- C6H4S4 (space group P-1): r2SCAN+D3(BJ) (remark: doubtful) effective mass of electrons 2.88 m₀
- orthorhombic Cd3GeS3Te (space group Amm2), under biaxial strain of -1.5% in the (001) plane: HLE17 effective mass of electrons 0.52 m₀
- monoclinic AsOF (space group Cc), at a pressure of 2 GPa: HSE06+D3 effective mass of electrons 0.76 m₀
- tetragonal CdRbCl2Br (space group P4/mmm), uniaxial strain ∥ [001]: +1%: PBEsol effective mass of electrons 0.21 m₀
- orthorhombic C6H11AuCl2S3 (space group P2_12_12_1), +2% [001] uniaxial strain, lateral dimensions fixed: HSE06+D3 effective mass of electrons 2.37 m₀
- monoclinic C8H2I4O4 (space group C2/m): r2SCAN+D3(BJ) (remark: doubtful) effective mass of electrons 0.86 m₀
- tetragonal PdBi2BaO5 (space group P4/mbm): mTASK (remark: doubtful) effective mass of electrons 2.89 m₀
- rhombohedral SnSiO3 (space group R3m): PBEsol effective mass of electrons 0.32 m₀
- tetragonal CuLa2LiO2S2 (space group P-4m2): PBEsol+U (remark: doubtful) effective mass of electrons 0.62 m₀
- tetragonal Ga2Ba3O6 (space group I4/mmm), at a pressure of 10 GPa: r2SCAN effective mass of electrons 0.44 m₀
- 3R-MoS2, +3% [1-100]/[0001] shear strain: r2SCAN+rVV10 (remark: doubtful) effective mass of electrons 0.63 m₀; vs observed: MoS2 (P63/mmc): electron mass = 0.85 m_e (approximate, electron-doped surface layer, density of order 1e13 cm-2, ARPES)
- monoclinic CoI3 (space group C2/m), uniaxial strain ∥ [010]: -1.6%: LDA (remark: doubtful) effective mass of electrons 0.96 m₀
- tetragonal CdPbTe2 (space group P-4m2): WC effective mass of electrons 0.71 m₀
- tetragonal tungsten bronze Nb5LaK2O15 (space group P4/mbm), under biaxial strain of -1.2% in the (001) plane: r2SCAN effective mass of electrons 0.75 m₀
- trigonal Al3Ga5Se5S3 (space group P3m1), at a pressure of 1.5 GPa: GLLB-SC (remark: doubtful) effective mass of electrons 0.63 m₀
- monoclinic TlAsP2S6 (space group P2_1), in the unit cell of TlSbP2S6: r2SCAN (remark: doubtful) effective mass of electrons 0.60 m₀
- orthorhombic Ti2CaBaO6 (space group Amm2), ε_biax = +3% in the (010) plane, all other strains zero: r2SCAN effective mass of electrons 0.95 m₀
- tetragonal CSe2 (space group P4_2/mnm): HSE06+D3 effective mass of electrons 1.23 m₀
- orthorhombic CBr2Te4 (space group Pna2_1): r2SCAN+rVV10 (remark: doubtful) effective mass of electrons 0.44 m₀
- trigonal WScLaO6 (space group P312): r2SCAN (remark: doubtful) effective mass of electrons 3.15 m₀
- delafossite AgAlO2 (space group R-3m), +1.5% uniaxial strain along [11-20]: PBEsol effective mass of electrons 0.50 m₀
- Be2Si2PAs3 (space group C2): TPSS effective mass of electrons 0.37 m₀
- tetragonal GaYO3 (space group P4mm), in the unit cell of BiGaO3: vdW-DF effective mass of electrons 0.32 m₀
- CuAlS2 (space group P42/m), on the lattice of CuAlSe2: HSE06 (remark: doubtful: a control may not isolate what it is meant to, or may not be quite as described) effective mass of electrons 0.75 m₀; vs observed: unstrained CuAlS2 (I-42d): electron mass = 0.12 m_e (single crystal, exciton reflectivity analysis)
- monoclinic Cd2BaCs2S4 (space group C2/m): r2SCAN effective mass of electrons 0.32 m₀
- orthorhombic C13H16Ru (space group P2_12_12_1), at a pressure of 2 GPa: vdW-DF-cx effective mass of electrons 4.12 m₀
- SiN2 (space group Pa-3), +2.4% biaxial strain in the (001) plane: LDA effective mass of electrons 0.67 m₀
- PbTeO3 (space group P21/c): MS2 effective mass of electrons 0.70 m₀
- NaAg2AlF6 (space group Fm-3m), at 3 GPa: HSE06 effective mass of electrons 0.50 m₀
- tetragonal Ba4SbTe2I (space group I4/mmm): PBEsol (remark: doubtful) effective mass of electrons 0.30 m₀
- InAl4As4Sb (space group I-4m2), on the lattice of GaAl4As4Sb: r2SCAN effective mass of electrons 0.19 m₀
- trigonal HfSn4S4Se6 (space group P3m1): HSE06+D3 effective mass of electrons 0.44 m₀